Calculations on an O atom (bonded to 3 Ga; 2.67 Å from the defect) at an O vacancy holding one H (charge +1; as H on metal; the missing O was bonded to 3 Ga; nearest metals Ga at 1.7 Å, Ga at 1.9 Å, Ga at 2.3 Å, Ga at 3.0 Å and Ga at 3.7 Å) in glassy Ga2O3 with r2SCAN (remark: such values missed their lab check; a learned potential made the glass) yield a quadrupole coupling C_Q of ¹⁷O of 6.82 MHz and a field-gradient asymmetry η of 0.28.

With r2SCAN, we obtain for an O atom (bonded to 2 Ga and 1 Zn at 1.83 to 1.95 Å) (the higher in coupling of 2 such) in amorphous oxide of Ga and Zn in the atomic ratio 5:1 (defect-free quenched configuration #8) (remark: such values missed their lab check; a learned potential made the glass) a quadrupole coupling C_Q of ¹⁷O of 5.34 MHz and a field-gradient asymmetry η of 0.22.

With HSE06 on r2SCAN geometries, we obtain for an O atom (bonded to 3 In; 2.39 Å from the defect) at interstitial H (charge -1; as H on metal; nearest metals Zn at 1.7 Å, In at 1.9 Å, In at 2.3 Å, In at 3.1 Å and In at 3.4 Å) in amorphous oxide of In and Zn in the atomic ratio 5:1 (remark: such values missed their lab check; a learned potential made the glass; usually not the lowest form at this charge) a quadrupole coupling C_Q of ¹⁷O of 4.18 MHz.

Calculations on an O atom (bonded to 1 Ga and 3 Zn; 3.31 Å from the defect) at interstitial H (charge -1; as a hydroxyl; nearest metals Zn at 2.2 Å, Ga at 2.5 Å, Zn at 2.5 Å, Zn at 2.7 Å and Ga at 3.0 Å) in amorphous Ga-Zn oxide (Ga:Zn = 1:1) with LAK on r2SCAN geometries (remark: such values missed their lab check; a learned potential made the glass; metals trap two of the electrons) yield a quadrupole coupling C_Q of ¹⁷O of -2.69 MHz.

With HSE06 on r2SCAN geometries, we obtain for an O atom (bonded to 2 In, 1 Ga and 1 Zn; 2.76 Å from the defect) at an O vacancy holding two H (charge +2; as one H on metal and a hydroxyl; the missing O was bonded to 1 In, 1 Ga and 1 Zn; nearest metals Ga at 1.7 Å, In at 2.3 Å, Zn at 2.4 Å, In at 3.3 Å and Zn at 3.4 Å) in amorphous multicomponent oxide with In, Ga and Zn cations in a mole ratio of 2:1:2 (remark: such values missed their lab check; a learned potential made the glass) a quadrupole coupling C_Q of ¹⁷O of 4.57 MHz.

Calculations on an O atom (bonded to 1 In and 2 Ga; to 1 In and 3 Ga without the defect; 2.86 Å from the defect) at an O vacancy (charge 0; the missing O was bonded to 1 In and 2 Ga; nearest metals In at 1.8 Å, Ga at 1.8 Å, Ga at 3.0 Å, Ga at 3.1 Å and Ga at 3.5 Å) in amorphous oxide of In and Ga in the atomic ratio 1:5 with HSE06 on r2SCAN geometries (remark: such values missed their lab check; a learned potential made the glass) yield a quadrupole coupling C_Q of ¹⁷O of 3.11 MHz.

With r2SCAN, we obtain for an O atom (bonded to 2 In and 1 Zn at 1.90 to 2.23 Å) in amorphous multicomponent oxide with In, Ga and Zn cations in a mole ratio of 2:3:1 (defect-free quenched configuration #5) (remark: such values missed their lab check; a learned potential made the glass; the sign means little, as η is near 1) a quadrupole coupling C_Q of ¹⁷O of 0.90 MHz and a field-gradient asymmetry η of 0.93.

With HSE06 on r2SCAN geometries, we obtain for an O atom (bonded to 2 In and 1 Zn; 3.69 Å from the defect) at an O vacancy holding one H (charge -1; as H on metal; the missing O was bonded to 3 In; nearest metals In at 2.1 Å, In at 2.2 Å, In at 2.3 Å, Zn at 3.1 Å and Zn at 3.2 Å) in amorphous oxide of In and Zn in the atomic ratio 1:1 (remark: such values missed their lab check; a learned potential made the glass; it may ionize in a larger cell; metals trap two of the electrons, and in HSE06 such forms are almost never as stable as charge +1) a quadrupole coupling C_Q of ¹⁷O of 5.17 MHz.